Pd5Pt2Cu5 (C2/m) | r²SCAN | E_form -0.09 eV atom⁻¹
Sc5Pt (C2/m) | r²SCAN | plasma frequency 2.76 eV | vF,rms 2.86 ×10⁵ m/s | ρ0 × λ 20.4 ×10⁻¹⁶ Ω m² | minimum plasma frequency 2.12 eV | maximum Drude plasma frequency 3.42 eV | electrical resistivity times electron mean free path (ρ·λ) for transport along the best axis 14.3 ×10⁻¹⁶ Ω m²
Pu3 S8 Sc1 Tl4 (R3̄m, no. 166) | r2SCAN+rVV10 shifted to the HSE06 gap | ordinary refractive index at 589 nm 3.03 | refractive index n in the crystallographic c direction at λ = 589 nm 2.71
Mn2 Ni1 Pt8 (C2/m, no. 12) | r²SCAN | magnetic moment 0.14 Bohr magnetons per atom
Au2 Ca8 Pd1 (C2/m, no. 12) | r²SCAN | unscreened Drude ħω_p 2.47 eV | lowest unscreened intraband plasma energy over electric-field directions 2.18 eV | ħω of the lowest plasmon 9.96 eV | Q_LSP (−ε′/ε″) at 633 nm 1.3 | percentage of solar radiation absorbed by an opaque slab 31 % | VLT (10 nm film) 53 %
Na1 O25 P2 W7 (P1, no. 1) | r2SCAN+U | magnetisation μ0M 0.005 T | spin polarisation at the Fermi level 30 %
Hf1 Ir2 Sn1 (P6₃/mmc, no. 194) | r²SCAN | unscreened Drude ħω_p 4.44 eV | lowest unscreened intraband plasma energy over electric-field directions 3.55 eV | ħω of the lowest plasmon 13.81 eV | percentage of solar radiation absorbed by an opaque slab 49 % | VLT (10 nm film) 24 % | energy width ΔE of the hyperbolic window 0.00 eV
Hf3TiCu2 (P4mm) | r²SCAN | R at λ = 450 nm 55 % | R at λ = 550 nm 55 % | R at λ = 633 nm 55 % | R at λ = 650 nm 55 %